Computed values

Q: What does PBEsol give for MgPb3S2Se2 (#160)?
A: The enthalpy of formation is -0.7 eV atom⁻¹.

Q: What does r²SCAN+rVV10 give for zinc tantalate (ZnTa2O6) (#44) (remark: doubtful)?
A: The harmonic average of the effective mass of holes over crystal directions is 1.584 m_0.

Task: estimate the PBEsol+D3(BJ) result for Ba2AlSi (#38).
Answer: electronic density of states near the Fermi level (within about 0.2 eV) 0.846 states/eV per atom and mean Fermi speed 2.225 10⁵ m/s

Q: What does PBEsol give for Mn2RuSi (#47) (remark: doubtful)?
A: The volume is 12 Å^3/atom.

Task: estimate the r²SCAN result for VAu4 (#139) ((001)-plane biaxial strain: -1.5%).
Answer: electronic density of states near the Fermi level (within about 0.2 eV) 0.598 states/eV per atom, ΔE vs. the undeformed cell 2.782 meV/atom and average in-plane normal stress (+ tensile, − compressive) -1.785 GPa

Task: estimate the r²SCAN0 result for barium arsenide (Ba3As2) (#164).
Answer: volume 38 Å^3/atom

Task: estimate the r²SCAN+D3(BJ) result for BaAs (#187).
Answer: volume 36 Å^3/atom

Q: What does SevenNet-l3i5 (machine-learned potential) give for Er2Ni2Sn (#71) (remark: not the ground state)?
A: The enthalpy of formation is -0.6 eV atom⁻¹.

Task: estimate the r²SCAN result for 15R-zinc sulfide (#160) (-1.5% uniaxial strain parallel to [1-100]).
Answer: lowest optical phonon frequency at Γ (imaginary shown as negative) 48.78 cm-1, one-third of the trace of the high-frequency dielectric tensor 5.397 and zero-frequency electronic refractive index (directional average) 2.323
As measured, unstrained ZnS (phase not stated) has an electronic permittivity of 5.13 and a refractive index of 2.36 (at 600 nm).

Q: What does r²SCAN-L give for NbNiRhAl3 (I4/mmm)?
A: The electronic density of states near the Fermi level (within about 0.4 eV) is 0.520 states/eV per atom and the energy of mixing ΔE_mix (reference states: NbNi2Al3 and NbRh2Al3, both in space group P4/mmm) is 33.09 meV/atom.

Task: estimate the r²SCAN result for Cd2Fe3Si (#166) ((0001)-plane biaxial strain: +1.6%).
Answer: lattice parameter a 5.264 Å, unit-cell parameter c 11.28 Å, density 7.737 g cm⁻³, average nearest-neighbor distance 2.541 Å, smallest first-neighbour distance of iron 2.417 Å and first-shell Fe bond distance (max.) 2.978 Å

Task: estimate the HSE06 result for CsNaLiTaS4 (I-4) (at 3 GPa).
Answer: volume 25 Å^3/atom